Calculated properties

Task: estimate the DFT-r2SCAN result for an In3GeO6(1 1 0) slab [Cmc2_1, #36].
Answer: E_surf 0.46 J/m2

Q: What does DFT-r2SCAN give for Sc2Os [Pnma, #62]?
A: The theoretical band gap is 0.00 eV.

Task: estimate the DFT-r2SCAN result for Na2AuB5O9 [P2_12_12_1, #19].
Answer: theoretical band gap 3.66 eV

Q: What does DFT-r2SCAN give for Rb3W2O8 [C2/c, #15] (remark: the magnetic order is undecided)?
A: The maximum local magnetic moment is 0.43 μ_B, the magnetisation μ_0M is 0.04 T and the energy by which FM order is favored over the best competing order is 0.0 meV per magnetic atom.

Q: What does DFT-PBEsol give for the (01-13) surface of Ge3Se5 [P-3m1]?
A: The E_surf is 0.25 J/m2.

Q: What does DFT-r2SCAN give for a Cu2SeS(01-15) slab [R3m, #160] (remark: perhaps lowered by a distortion)?
A: The E_surf is 0.17 J/m2.

Task: estimate the DFT-r2SCAN result for Ta2NbO7F [Cmmm, #65].
Answer: ΔE_f -3.03 eV per atom

Q: What does DFT-r2SCAN give for Yb3MnCo4Ni [Imma, #74]?
A: The cell volume per atom is 15.4 Å³/atom.

Q: What does DFT-r2SCAN give for ScHf2ZrC2N2 [Pmma, #51]?
A: The volumetric mass density is 9.33 g cm⁻³, the energy relative to competing phases is 16 meV atom⁻¹, the cohesive energy (E_coh) is 7.52 eV per atom and the density of states at the Fermi level is 0.15 per eV per atom.

Task: estimate the DFT-r2SCAN result for LaMoN3 [C2/c, #15].
Answer: net magnetization 0.00 μB per atom

Task: estimate the DFT-r2SCAN result for Ba2ZrNbO6 [P-3, #147].
Answer: cell volume per atom 15.2 Å³/atom

Task: estimate the DFT-r2SCAN result for AuTaO2F2 [Cmmm, #65].
Answer: volumetric mass density 7.85 g cm⁻³, energy relative to competing phases 176 meV atom⁻¹ and cohesive energy (E_coh) 5.50 eV per atom